RPBE ΔSCF on r2SCAN+rVV10 geometries gives a C atom (bonded to 3 H and C; one of 2 alike) of intact adsorbed Hf(MeCp)2Me(OMe) on 0.25 ML O(hcp)/Ru(0001)-(2×2) (coverage 0.57 per nm²) (remark: not checked against measurements; at best metastable, as a reacted form is lower) a core-level C 1s binding-energy shift (relative to C bonded to 3 H and C in gaseous Hf(MeCp)2Me(OMe), after adding the adsorbate-free surface's work function) of -0.95 eV. PBEsol ΔSCF on r2SCAN+rVV10 geometries predicts that a C atom (bonded to 3 H and Si; one of 3 alike) of intact adsorbed SiMe3Cl on hydroxylated monoclinic HfO2(-111), with 2.3 terminal OH, 2.3 bridging OH and 2.3 H2O per nm² (coverage 0.76 per nm²) (remark: not checked against measurements) has a core-level shift (CLS) of C 1s relative to the C atom with 3 H and one Si as nearest neighbors in the free Me3SiCl molecule of -0.47 eV. PBEsol ΔSCF on HSE06 geometries gives a C atom (bonded to 1 H at 1.09 Å and 3 Si at 1.87 to 1.88 Å; bonded to the added H; 3.4 Å into the 4H-SiC from the interface at the C face (000-1) of 4H-SiC) at interstitial H (charge +1; 2.3 Å into the 4H-SiC from the interface at the C face (000-1) of 4H-SiC) in a stack of nitrided 4H-SiC/SiO2 stack with (0001) and (000-1) interfaces (remark: atoms' shifts narrowly missed their lab check; one small model of the interface) a C 1s CLS vs. the mean BE inside defect-free 4H-SiC of 0.58 eV, an initial-state component of the C 1s binding-energy shift, referenced to the average peak position inside pristine 4H-SiC of 0.41 eV and a screening contribution to the C 1s binding-energy shift, referenced to the average peak position inside the 4H-SiC without the defect of 0.17 eV. HSE06 ΔSCF on r2SCAN+rVV10 geometries gives a C atom (bonded to 3 H and Ga; one of 2 alike) of intact adsorbed GaMe2(OiPr) on SiO2(101) (α-cristobalite, single SiOH: 4.9 nm⁻²) (coverage 0.61 per nm²) (remark: not checked against measurements) a core-level C 1s binding-energy shift (relative to C bonded to 3 H and Ga in gaseous GaMe2(OiPr), a mean over 2 such atoms) of -0.64 eV. RPBE ΔSCF on r2SCAN+rVV10 geometries gives a C atom (bonded to H and 2 C, and to Al of the surface) of intact adsorbed phenol on bare RuAl(110) (coverage 1.00 per nm²) (remark: not checked against measurements) a core-level C 1s binding-energy shift (relative to C bonded to H and 2 C in gaseous phenol, a mean over 2 such atoms, after adding the adsorbate-free surface's work function) of -1.25 eV. PBEsol ΔSCF on r2SCAN+rVV10 geometries predicts that a C atom (in C2H6Al; bonded to 3 H and Al, and to Mo of the surface) of the adsorbed product of the step AlHMe2 → AlMe2* + H* on adsorbate-free Mo (110) facet (coverage 0.89 per nm²) (remark: not checked against measurements; the product may have lower forms) has a core-level C 1s binding-energy shift (relative to C bonded to 3 H and Al in gaseous AlHMe2, after adding the adsorbate-free surface's work function) of -1.55 eV. RPBE ΔSCF on r2SCAN+rVV10 geometries gives a C atom (in C8H13Pt; bonded to H, 2 C and Pt; one of 4 alike) of the adsorbed product of the step Pt(MeCp)Me3 → Pt(MeCp)Me2* + Me* on adsorbate-free Cu (111) facet (coverage 1.14 per nm²) (remark: not checked against measurements; the product may have lower forms; the hole is probably overscreened in this small cell; a charge-transfer final state, so the main line may lie higher) a core-level C 1s binding-energy shift (relative to C bonded to H, 2 C and Pt in gaseous Pt(MeCp)Me3, C-C 1.43 Å, C-Pt 2.33 Å, after adding the adsorbate-free surface's work function) of -0.80 eV. HSE06 ΔSCF on r2SCAN+rVV10 geometries gives a C atom (in C9H21O3Ti; bonded to 3 H and C; one of 6 alike) of the adsorbed product of the step O-H* + Ti(OiPr)4 → O-Ti(OiPr)3* + iPrOH on chlorinated α-Al2O3(0001) surface holding 5.1 bridging OH and 5.1 terminal Cl per nm² (coverage 0.73 per nm²) (remark: not checked against measurements; the product may have lower forms) a core-level C 1s binding-energy shift (relative to C bonded to 3 H and C in gaseous Ti(OiPr)4) of 1.05 eV. PBEsol ΔSCF on r2SCAN+rVV10 geometries gives a C atom (in C14H17Ru; bonded to 3 C and Ru; one of 2 alike) of reacted Ru(EtCp)2 (split into C14H17Ru (on Ta) and H (on Ta)) on adsorbate-free Ta (110) facet (coverage 0.81 per nm²) (remark: not checked against measurements; other products may be lower) a core-level C 1s binding-energy shift (relative to C bonded to 3 C and Ru in gaseous Ru(EtCp)2, after adding the adsorbate-free surface's work function) of -0.57 eV. r2SCAN ΔSCF on r2SCAN+rVV10 geometries gives a C atom (bonded to H and 2 C; one of 5 alike) of intact adsorbed aniline on hydroxylated m-ZrO2(-111) slab with 4.5 bridge-bonded OH per nm² of surface (coverage 0.75 per nm²) (remark: not checked against measurements; a bond of the surface opens) a core-electron binding-energy shift of C 1s relative to C bonded to H and 2 C in aniline vapour, averaged over 5 such atoms of -0.61 eV, an initial-state part of the C 1s shift (relative to C bonded to H and 2 C in gaseous aniline, a mean over 5 such atoms) of 0.57 eV and a final-state (screening) part of the C 1s shift (relative to C bonded to H and 2 C in gaseous aniline, a mean over 5 such atoms) of -1.18 eV. PBEsol ΔSCF on r2SCAN+rVV10 geometries gives a C atom (in CO; bonded to O, and to 2 W of the surface) of the adsorbed product of the step Co(C5H5)(CO)* → Co(C5H5)* + CO* (earlier: CoCp(CO)2 dissociates at its bond to CO) on adsorbate-free W (110) facet (coverage 0.88 per nm²) (remark: not checked against measurements; the product may have lower forms) a vacuum-referenced C 1s binding-energy shift ΔEb (adsorbate-free work function φ added) from C attached to O and Co in gaseous (η⁵-C₅H₅)Co(CO)₂ of -2.81 eV. r2SCAN ΔSCF on r2SCAN+rVV10 geometries gives a C atom (in a molecule with no bond to the surface; bonded to H, 2 C and Hf; one of 8 alike) of intact adsorbed Hf(MeCp)2Me(OMe) on (0001) surface of β-Si3N4 with NH2 and NH coverages of 6.0 and 6.0 nm⁻² (coverage 0.67 per nm²) (remark: not checked against measurements) a core-level C 1s binding-energy shift (relative to C bonded to H, 2 C and Hf in gaseous Hf(MeCp)2Me(OMe), a mean over 8 such atoms) of -0.97 eV, an initial-state part of the C 1s shift (relative to C bonded to H, 2 C and Hf in gaseous Hf(MeCp)2Me(OMe), a mean over 8 such atoms) of -0.26 eV and a final-state (screening) part of the C 1s shift (relative to C bonded to H, 2 C and Hf in gaseous Hf(MeCp)2Me(OMe), a mean over 8 such atoms) of -0.71 eV. HSE06 ΔSCF on r2SCAN+rVV10 geometries gives a C atom (bonded to 3 H and C; one of 2 alike) of intact adsorbed acetylacetone (enol) on clean Si(100)-p(2×2) with buckled dimers (coverage 0.85 per nm²) (remark: not checked against measurements; at best metastable, as a reacted form is lower) a core-level shift of C 1s with respect to the C bonded to 3 H and C in gaseous acetylacetone, averaged over 2 such atoms of -1.39 eV. HSE06 ΔSCF on r2SCAN+rVV10 geometries gives a C atom (in C2H6N; bonded to 3 H and N; one of 2 alike) of reacted Hf(NMe2)4 (split into C6H18HfN3 (on O and Ti) and C2H6N (on Ti)) on clean rutile TiO2(110) surface (coverage 0.87 per nm²) (remark: not checked against measurements; other products may be lower) a carbon 1s core-electron binding-energy shift relative to C bonded to 3 H and N in gaseous Hf(NMe2)4, averaged over 8 such atoms of 0.30 eV. PBEsol ΔSCF on r2SCAN+rVV10 geometries gives a C atom (in C2H7OSn; bonded to 3 H and Sn; one of 2 alike) of the adsorbed product of the step O-SnMe3* + H2O → O-SnMe2(OH)* + CH4 (earlier: SnMe4 binds at O-H and loses Me as CH4) on amorphous InGaZnO4 with a surface OH density of 6.9 nm⁻² (coverage 0.86 per nm²) (remark: not checked against measurements; one small patch, and a learned potential made the glass; the surface is metastable, as it has a lower form; the product may have lower forms) a core-level C 1s binding-energy shift (relative to C bonded to 3 H and Sn in gaseous SnMe4) of -0.28 eV. HSE06 ΔSCF on r2SCAN+rVV10 geometries predicts that a C atom (in C3H9Si; bonded to 3 H and Si; one of 3 alike) of reacted SiMe3Cl (split into C3H9Si (on F) and Cl (on Al)) on AlN(0001), with three F for every four top Al atoms (coverage 1.00 per nm²) (remark: not checked against measurements; the slab has an unscreened polarization field; other products may be lower) has a core-level shift (CLS) of C 1s relative to the C atom with 3 H and one Si as nearest neighbors in the free Me3SiCl molecule of -0.81 eV. PBEsol ΔSCF on r2SCAN+rVV10 geometries gives a C atom (in C4H10Al; bonded to 2 H, C and Al; one of 2 alike) of reacted AlEt3 (split into C4H10Al (on Cu and O) and C2H5O (with O from the slab, with no bond to the surface)) on bare Cu2O(111) (coverage 0.81 per nm²) (remark: not checked against measurements; another termination may be more stable; the surface is metastable, as it has a lower form; other products may be lower) a C 1s binding energy minus that of C with bonds to 2 H, C and Al in triethylaluminium vapour of -0.36 eV. PBEsol ΔSCF on r2SCAN+rVV10 geometries predicts that a C atom (in C5H13InNO; bonded to 2 H, C and In) of the adsorbed product of the step O-InMe(dmp)* + H2O → O-In(OH)(dmp)* + CH4 (earlier: InMe2(dmp) binds at O-H and loses Me as CH4; dmp = 3-dimethylaminopropyl) on hydroxylated wurtzite ZnO(0001), with 5.6 bridging OH per nm² (coverage 0.92 per nm²) (remark: not checked against measurements; the slab has an unscreened polarization field; the product may have lower forms) has a core-level C 1s binding-energy shift (relative to C bonded to 2 H, C and In in gaseous InMe2(dmp)) of -1.41 eV. r2SCAN ΔSCF on r2SCAN+rVV10 geometries gives a C atom (bonded to 2 H, C and S) of intact adsorbed EtSH on adsorbate-free Pd (111) facet (coverage 0.95 per nm²) (remark: not checked against measurements) a core-level C 1s binding-energy shift (relative to C bonded to 2 H, C and S in gaseous EtSH, after adding the adsorbate-free surface's work function) of -1.28 eV, an initial-state part of the C 1s shift (relative to C bonded to 2 H, C and S in gaseous EtSH, after adding the adsorbate-free surface's work function) of 1.52 eV and a final-state (screening) part of the C 1s shift (relative to C bonded to 2 H, C and S in gaseous EtSH, after adding the adsorbate-free surface's work function) of -2.80 eV.